Calculated properties

According to r2SCAN+rVV10, C₁₀H₈Cl₂Cu₂N₂ (space group P2₁/c, No. 14) has a number of electrons in occupied 2p states per C atom of 2.6, a band center ε_2p − E_VBM of occupied C states of -6.27 eV, a number of electrons in occupied 3p states per Cl atom of 5.6 and a band center ε_3p − E_VBM of occupied Cl states of -4.32 eV.